Computed values

PBEsol on rescaled r2SCAN geometries run on niobium (Nb) (space group Im3̄m), unsupported (110) film with a thickness of 0.7 nm, made, 3 atomic layers, with 6.4 N atoms/nm² adsorbed in an ordered layer on the top face, 300 K, current along [001] (remark: not checked against measurements) finished: ballistic conductance per unit width = 10.6 G₀/nm, area-specific ballistic conductance G_bal/A = 1.18 ×10¹⁵ S/m², ratio of ballistic conductance per cross-sectional area to that of the bulk = 0.598, conductivity relative to bulk at the same constant relaxation time = 0.475, ballistic conductance normalised by that of the bare film for the same transport direction = 0.648
DFT-r2SCAN run on nickel disilicide (NiSi₂) (space group Fm3̄m), unsupported (111) film with a thickness of 1.24 nm, made, 12 atomic layers, both faces Si-terminated and cut 0.78 Å above the next Ni layer, with 8 N atoms/nm² adsorbed in an ordered layer on the top face, 300 K, current along [10-1] (remark: not checked against measurements; the adsorbed layer is unstable against desorbing as molecules) finished: ballistic conductance per unit width for a Fermi level shift of -0.2 eV = 5.86 G₀/nm, ballistic conductance per unit width for a Fermi level shift of -0.1 eV = 5.67 G₀/nm, ballistic conductance per unit width for a Fermi level shift of +0.1 eV = 5.50 G₀/nm, ballistic conductance per unit width for a Fermi level shift of +0.2 eV = 5.97 G₀/nm
DFT-r2SCAN run on AlPt (space group P2₁3), unsupported (100) film with a thickness of 1.22 nm, made, 10 atomic layers, both faces Al/Pt-terminated and cut 0.92 Å above the next Al/Pt layer, with 4.2 N atoms/nm² adsorbed in an ordered layer on the top face, 300 K, current along the less conductive in-plane <100> axis (remark: not checked against measurements; the adsorbed layer is unstable against desorbing as molecules) finished: ballistic conductance per unit width = 3.42 G₀/nm, area-specific ballistic conductance G_bal/A = 0.217 ×10¹⁵ S/m², ratio of ballistic conductance per cross-sectional area to that of the bulk = 1.08, conductivity relative to bulk at the same constant relaxation time = 0.791, ballistic conductance normalised by that of the bare film for the same transport direction = 0.697
PBEsol on rescaled r2SCAN geometries run on TaC (space group Fm-3m), free-standing 1.12 nm thick (100) film, 5 atomic layers, 300 K, current along [001] (remark: not checked against measurements) finished: ballistic conductance per unit width for a Fermi level shift of -0.2 eV = 13.5 G₀/nm, ballistic conductance per unit width for a Fermi level shift of -0.1 eV = 13.8 G₀/nm, ballistic conductance per unit width for a Fermi level shift of +0.1 eV = 13.8 G₀/nm, ballistic conductance per unit width for a Fermi level shift of +0.2 eV = 13.9 G₀/nm
PBEsol + non-self-consistent spin-orbit coupling on rescaled r2SCAN geometries run on tantalum nitride (TaN) (space group P6̄m2), unsupported (0001) film with a thickness of 1.3 nm, made, 9 atomic layers, both faces Ta-terminated, with 6.7 O atoms/nm² adsorbed in an ordered layer on the top face, 300 K, current along [1-100] (remark: not checked against measurements; a slightly lower magnetic state may exist) finished: ballistic conductance per unit width for a Fermi level shift of -0.2 eV = 8.26 G₀/nm, ballistic conductance per unit width for a Fermi level shift of -0.1 eV = 7.61 G₀/nm, ballistic conductance per unit width for a Fermi level shift of +0.1 eV = 6.16 G₀/nm, ballistic conductance per unit width for a Fermi level shift of +0.2 eV = 5.09 G₀/nm
PBEsol on rescaled r2SCAN geometries run on NbAs (space group I41md), free-standing 1.13 nm thick (112) film, 10 atomic layers, unlike faces with the top one Nb-terminated, with 3.2 N atoms/nm² adsorbed in an ordered layer on the top face, 300 K, current along [1-10] (remark: not checked against measurements; functionals differ widely on its moments) finished: ballistic conductance per unit width for a Fermi level shift of -0.2 eV = 2.43 G₀/nm, ballistic conductance per unit width for a Fermi level shift of -0.1 eV = 1.84 G₀/nm, ballistic conductance per unit width for a Fermi level shift of +0.1 eV = 2.27 G₀/nm, ballistic conductance per unit width for a Fermi level shift of +0.2 eV = 2.38 G₀/nm
DFT-r2SCAN run on titanium nitride (TiN) (space group Fm3̄m), unsupported (100) film with a thickness of 1.06 nm, made, 5 atomic layers, with 5.6 N atoms/nm² adsorbed in an ordered layer on the top face, 300 K, current along [001] (remark: not checked against measurements; the adsorbed layer is unstable against desorbing as molecules) finished: ballistic conductance per unit width for a Fermi level shift of -0.2 eV = 12.5 G₀/nm, ballistic conductance per unit width for a Fermi level shift of -0.1 eV = 13.3 G₀/nm, ballistic conductance per unit width for a Fermi level shift of +0.1 eV = 13.8 G₀/nm, ballistic conductance per unit width for a Fermi level shift of +0.2 eV = 14.1 G₀/nm
RPBE on rescaled r2SCAN geometries run on Pt2Al3 (space group P-3m1), free-standing 0.8 nm thick (10-10) film, 7 atomic layers, both faces Al-terminated, 300 K, current along [0001] (remark: not checked against measurements) finished: ballistic conductance per unit width for a Fermi level shift of -0.2 eV = 2.48 G₀/nm, ballistic conductance per unit width for a Fermi level shift of -0.1 eV = 2.38 G₀/nm, ballistic conductance per unit width for a Fermi level shift of +0.1 eV = 2.56 G₀/nm, ballistic conductance per unit width for a Fermi level shift of +0.2 eV = 2.88 G₀/nm
PBEsol on rescaled r2SCAN geometries run on molybdenum phosphide (MoP) (space group P6̄m2), unsupported (0001) film with a thickness of 1.11 nm, made, 7 atomic layers, both faces Mo-terminated, with 5.5 Cl atoms/nm² adsorbed in an ordered layer on the top face, 300 K, current along [11-20] (remark: not checked against measurements; the adsorbed atoms are so close that they probably repel and overlap) finished: ballistic conductance per unit width = 8.26 G₀/nm, area-specific ballistic conductance G_bal/A = 0.579 ×10¹⁵ S/m², ratio of ballistic conductance per cross-sectional area to that of the bulk = 0.922, conductivity relative to bulk at the same constant relaxation time = 0.393, ballistic conductance normalised by that of the bare film for the same transport direction = 0.849
PBEsol + non-self-consistent spin-orbit coupling on rescaled r2SCAN geometries run on WC (space group P-6m2), free-standing 1.28 nm thick (0001) film, 9 atomic layers, both faces W-terminated, with 6.8 Cl atoms/nm² adsorbed in an ordered layer on the top face, 300 K, current along [11-20] (remark: not checked against measurements; the adsorbed atoms are so close that they probably repel and overlap) finished: ballistic conductance per unit width for a Fermi level shift of -0.2 eV = 5.80 G₀/nm, ballistic conductance per unit width for a Fermi level shift of -0.1 eV = 5.91 G₀/nm, ballistic conductance per unit width for a Fermi level shift of +0.1 eV = 6.35 G₀/nm, ballistic conductance per unit width for a Fermi level shift of +0.2 eV = 6.73 G₀/nm
PBEsol on rescaled r2SCAN geometries run on Ru2Al3 (space group I4/mmm), free-standing 1.31 nm thick (110) film, 6 atomic layers, 300 K, current along [1-10] (remark: not checked against measurements) finished: ballistic conductance per unit width for a Fermi level shift of -0.2 eV = 9.17 G₀/nm, ballistic conductance per unit width for a Fermi level shift of -0.1 eV = 8.08 G₀/nm, ballistic conductance per unit width for a Fermi level shift of +0.1 eV = 6.79 G₀/nm, ballistic conductance per unit width for a Fermi level shift of +0.2 eV = 5.37 G₀/nm
PBEsol on rescaled r2SCAN geometries run on NbSi2 (space group P6222), free-standing 1.32 nm thick (0001) film, 6 atomic layers, 300 K, current along [11-20] (remark: not checked against measurements) finished: ballistic conductance per unit width for a Fermi level shift of -0.2 eV = 8.15 G₀/nm, ballistic conductance per unit width for a Fermi level shift of -0.1 eV = 8.52 G₀/nm, ballistic conductance per unit width for a Fermi level shift of +0.1 eV = 7.73 G₀/nm, ballistic conductance per unit width for a Fermi level shift of +0.2 eV = 8.03 G₀/nm
PBEsol + non-self-consistent spin-orbit coupling on rescaled r2SCAN geometries run on Al3Hf (space group I4/mmm), free-standing 0.23 nm thick (112) film, D022 structure, 1 atomic layer, 300 K, current along [11-1] (remark: not checked against measurements; the relaxation wasn't fully converged; functionals differ widely on its moments; run without spin, though it may be magnetic) finished: ballistic conductance per unit width for a Fermi level shift of -0.2 eV = 2.56 G₀/nm, ballistic conductance per unit width for a Fermi level shift of -0.1 eV = 2.96 G₀/nm, ballistic conductance per unit width for a Fermi level shift of +0.1 eV = 3.23 G₀/nm, ballistic conductance per unit width for a Fermi level shift of +0.2 eV = 2.10 G₀/nm
PBEsol on rescaled r2SCAN geometries run on copper dialuminide (CuAl₂) (space group I4/mcm), unsupported (101) film with a thickness of 0.75 nm, made, 12 atomic layers, both faces Al-terminated and cut 0.34 Å above the next Cu layer, with 4.3 F atoms/nm² adsorbed in an ordered layer on the top face, 300 K, current along [1-1-1] (remark: not checked against measurements) finished: ballistic conductance per unit width for a Fermi level shift of -0.2 eV = 5.06 G₀/nm, ballistic conductance per unit width for a Fermi level shift of -0.1 eV = 5.39 G₀/nm, ballistic conductance per unit width for a Fermi level shift of +0.1 eV = 4.97 G₀/nm, ballistic conductance per unit width for a Fermi level shift of +0.2 eV = 4.33 G₀/nm
PBEsol + non-self-consistent spin-orbit coupling on rescaled r2SCAN geometries run on zirconium trialuminide (Al₃Zr) (space group I4/mmm), unsupported (101) film with a thickness of 0.83 nm, made, D023 structure, 17 atomic layers, both faces Al-terminated and cut 0.49 Å above the next Al layer, 300 K, current along [1-1-1] (remark: not checked against measurements) finished: ballistic conductance per unit width = 3.54 G₀/nm, area-specific ballistic conductance G_bal/A = 0.332 ×10¹⁵ S/m², ratio of ballistic conductance per cross-sectional area to that of the bulk = 1.05, conductivity relative to bulk at the same constant relaxation time = 0.447
PBEsol on rescaled r2SCAN geometries run on dinickel silicide (Ni₂Si) (space group Pnma), unsupported (001) film with a thickness of 1.05 nm, made, 18 atomic layers, both faces Ni-terminated and cut 0.64 Å above the next Si layer, 300 K, current along [010] (remark: not checked against measurements) finished: ballistic conductance per unit width = 7.40 G₀/nm, area-specific ballistic conductance G_bal/A = 0.546 ×10¹⁵ S/m², ratio of ballistic conductance per cross-sectional area to that of the bulk = 0.827, conductivity relative to bulk at the same constant relaxation time = 0.640
RPBE on rescaled r2SCAN geometries run on Al₃Pd₂ (space group P3̄m1), unsupported (101̄0) film with a thickness of 0.44 nm, made, 4 atomic layers, both faces Al-terminated, 300 K, current along [0001] (remark: not checked against measurements) finished: ballistic conductance per unit width = 1.33 G₀/nm, area-specific ballistic conductance G_bal/A = 0.231 ×10¹⁵ S/m², ratio of ballistic conductance per cross-sectional area to that of the bulk = 0.507, conductivity relative to bulk at the same constant relaxation time = 0.238
PBEsol on rescaled r2SCAN geometries run on ruthenium aluminide (RuAl) (space group Pm3̄m), unsupported (110) film with a thickness of 4.01 nm, made, 19 atomic layers, 300 K, current along [001] (remark: not checked against measurements; a slightly lower magnetic state may exist) finished: ballistic conductance per unit width = 63.3 G₀/nm, area-specific ballistic conductance G_bal/A = 1.23 ×10¹⁵ S/m², ratio of ballistic conductance per cross-sectional area to that of the bulk = 0.958, conductivity relative to bulk at the same constant relaxation time = 0.824
DFT-r2SCAN run on nickel monosilicide (NiSi) (space group Pnma), unsupported (001) film with a thickness of 1.11 nm, made, 16 atomic layers, both faces Si-terminated and cut 0.59 Å above the next Ni layer, with 5.9 O atoms/nm² adsorbed in an ordered layer on the top face, 300 K, current along [010] (remark: not checked against measurements) finished: ballistic conductance per unit width for a Fermi level shift of -0.2 eV = 6.01 G₀/nm, ballistic conductance per unit width for a Fermi level shift of -0.1 eV = 5.79 G₀/nm, ballistic conductance per unit width for a Fermi level shift of +0.1 eV = 5.91 G₀/nm, ballistic conductance per unit width for a Fermi level shift of +0.2 eV = 5.71 G₀/nm
PBEsol + non-self-consistent spin-orbit coupling on rescaled r2SCAN geometries run on tantalum phosphide (TaP) (space group I4₁md), unsupported (001) film with a thickness of 0.57 nm, made, 4 atomic layers, unlike faces with the top one Ta-terminated, with 9 H atoms/nm² adsorbed in an ordered layer on the top face, 300 K, current along the more conductive in-plane <100> axis (remark: not checked against measurements; the relaxation wasn't fully converged; functionals differ widely on its moments) finished: ballistic conductance per unit width = 4.90 G₀/nm, area-specific ballistic conductance G_bal/A = 0.670 ×10¹⁵ S/m², ratio of ballistic conductance per cross-sectional area to that of the bulk = 18.8, conductivity relative to bulk at the same constant relaxation time = 14.6
DFT-r2SCAN run on Pt2Si (space group I4/mmm), free-standing 1.89 nm thick (001) film, 13 atomic layers, both faces Si-terminated, 300 K, current along [110] (remark: not checked against measurements) finished: ballistic conductance per unit width = 11.1 G₀/nm, area-specific ballistic conductance G_bal/A = 0.454 ×10¹⁵ S/m², ratio of ballistic conductance per cross-sectional area to that of the bulk = 0.842, conductivity relative to bulk at the same constant relaxation time = 0.552
DFT-r2SCAN run on IrSi (space group Pnma), free-standing 1.25 nm thick (101) film, 18 atomic layers, both faces Ir-terminated and cut 0.21 Å above the next Si layer, 300 K, current along [010] (remark: not checked against measurements; magnetic here, unlike the bulk, perhaps spuriously; functionals differ widely on its moments) finished: ballistic conductance per unit width for a Fermi level shift of -0.2 eV = 9.49 G₀/nm, ballistic conductance per unit width for a Fermi level shift of -0.1 eV = 10.8 G₀/nm, ballistic conductance per unit width for a Fermi level shift of +0.1 eV = 9.62 G₀/nm, ballistic conductance per unit width for a Fermi level shift of +0.2 eV = 9.56 G₀/nm
DFT-r2SCAN run on Cu (space group Fm-3m), free-standing 3.1 nm thick (111) film, 15 atomic layers, with 9 O atoms/nm² adsorbed in an ordered layer on the top face, 300 K, current along [10-1] (remark: not checked against measurements; magnetic here, unlike the bulk, perhaps spuriously; functionals differ widely on its moments) finished: ballistic conductance per unit width for a Fermi level shift of -0.2 eV = 33.2 G₀/nm, ballistic conductance per unit width for a Fermi level shift of -0.1 eV = 33.1 G₀/nm, ballistic conductance per unit width for a Fermi level shift of +0.1 eV = 33.4 G₀/nm, ballistic conductance per unit width for a Fermi level shift of +0.2 eV = 32.2 G₀/nm
RPBE on rescaled r2SCAN geometries run on ditantalum nitride (Ta₂N) (space group P3̄m1), unsupported (101̄0) film with a thickness of 1.78 nm, made, 20 atomic layers, both faces Ta-terminated and cut 0.89 Å above the next Ta layer, 300 K, current along [0001] (remark: not checked against measurements; functionals differ widely on its moments) finished: ballistic conductance per unit width for a Fermi level shift of -0.2 eV = 14.8 G₀/nm, ballistic conductance per unit width for a Fermi level shift of -0.1 eV = 15.9 G₀/nm, ballistic conductance per unit width for a Fermi level shift of +0.1 eV = 15.0 G₀/nm, ballistic conductance per unit width for a Fermi level shift of +0.2 eV = 15.0 G₀/nm
DFT-r2SCAN run on ditungsten nitride (W₂N) (space group I4₁/amd), unsupported (001) film with a thickness of 0.39 nm, made, 6 atomic layers, both faces W-terminated and cut 0.14 Å above the next N layer, 300 K, current along the less conductive in-plane <100> axis (remark: not checked against measurements) finished: ballistic conductance per unit width = 1.98 G₀/nm, area-specific ballistic conductance G_bal/A = 0.390 ×10¹⁵ S/m², ratio of ballistic conductance per cross-sectional area to that of the bulk = 0.443, conductivity relative to bulk at the same constant relaxation time = 0.267
PBEsol + non-self-consistent spin-orbit coupling on rescaled r2SCAN geometries run on AuAl2 (space group Fm-3m), free-standing 3.12 nm thick (111) film, 27 atomic layers, both faces Al-terminated and cut 0.87 Å above the next Au layer, 300 K, current along [10-1] (remark: not checked against measurements) finished: ballistic conductance per unit width for a Fermi level shift of -0.2 eV = 22.0 G₀/nm, ballistic conductance per unit width for a Fermi level shift of -0.1 eV = 20.9 G₀/nm, ballistic conductance per unit width for a Fermi level shift of +0.1 eV = 21.9 G₀/nm, ballistic conductance per unit width for a Fermi level shift of +0.2 eV = 19.3 G₀/nm
DFT-r2SCAN run on niobium phosphide (NbP) (space group I4₁md), unsupported (112) film with a thickness of 1.75 nm, made, 16 atomic layers, unlike faces with the top one Nb-terminated, 300 K, current along [1-10] (remark: not checked against measurements; magnetic here, unlike the bulk, perhaps spuriously; functionals differ widely on its moments) finished: ballistic conductance per unit width for a Fermi level shift of -0.2 eV = 1.76 G₀/nm, ballistic conductance per unit width for a Fermi level shift of -0.1 eV = 2.15 G₀/nm, ballistic conductance per unit width for a Fermi level shift of +0.1 eV = 2.65 G₀/nm, ballistic conductance per unit width for a Fermi level shift of +0.2 eV = 3.57 G₀/nm
DFT-r2SCAN run on platinum dialuminide (PtAl₂) (space group Fm3̄m), unsupported (110) film with a thickness of 1.25 nm, made, 6 atomic layers, 300 K, current along [001] (remark: not checked against measurements) finished: ballistic conductance per unit width = 12.4 G₀/nm, area-specific ballistic conductance G_bal/A = 0.767 ×10¹⁵ S/m², ratio of ballistic conductance per cross-sectional area to that of the bulk = 0.833, conductivity relative to bulk at the same constant relaxation time = 0.649
RPBE on rescaled r2SCAN geometries run on ditantalum silicide (Ta₂Si) (space group I4/mcm), unsupported (101) film with a thickness of 1.76 nm, made, 27 atomic layers, both faces Ta-terminated and cut 0.34 Å above the next Si layer, 300 K, current along [010] (remark: not checked against measurements) finished: ballistic conductance per unit width for a Fermi level shift of -0.2 eV = 4.91 G₀/nm, ballistic conductance per unit width for a Fermi level shift of -0.1 eV = 4.67 G₀/nm, ballistic conductance per unit width for a Fermi level shift of +0.1 eV = 4.29 G₀/nm, ballistic conductance per unit width for a Fermi level shift of +0.2 eV = 4.84 G₀/nm
DFT-r2SCAN run on Al₃Os₂ (space group I4/mmm), unsupported (110) film with a thickness of 0.66 nm, made, 3 atomic layers, 300 K, current along [1-10] (remark: not checked against measurements) finished: ballistic conductance per unit width = 6.95 G₀/nm, area-specific ballistic conductance G_bal/A = 0.818 ×10¹⁵ S/m², ratio of ballistic conductance per cross-sectional area to that of the bulk = 1.47, conductivity relative to bulk at the same constant relaxation time = 0.912
DFT-r2SCAN run on osmium (Os) (space group P6₃/mmc), unsupported (112̄0) film with a thickness of 3.01 nm, made, 22 atomic layers, 300 K, current along [1-100] (remark: not checked against measurements; magnetic here, unlike the bulk, perhaps spuriously; functionals differ widely on its moments) finished: ballistic conductance per unit width for a Fermi level shift of -0.2 eV = 24.6 G₀/nm, ballistic conductance per unit width for a Fermi level shift of -0.1 eV = 24.2 G₀/nm, ballistic conductance per unit width for a Fermi level shift of +0.1 eV = 23.9 G₀/nm, ballistic conductance per unit width for a Fermi level shift of +0.2 eV = 24.4 G₀/nm
PBEsol on rescaled r2SCAN geometries run on Rh (space group Fm-3m), free-standing 1.14 nm thick (100) film, 6 atomic layers, with 6.9 Cl atoms/nm² adsorbed in an ordered layer on the top face, 300 K, current along [011] (remark: not checked against measurements; functionals differ widely on its moments) finished: ballistic conductance per unit width = 20.1 G₀/nm, area-specific ballistic conductance G_bal/A = 1.38 ×10¹⁵ S/m², ratio of ballistic conductance per cross-sectional area to that of the bulk = 0.591, conductivity relative to bulk at the same constant relaxation time = 0.386, ballistic conductance normalised by that of the bare film for the same transport direction = 0.735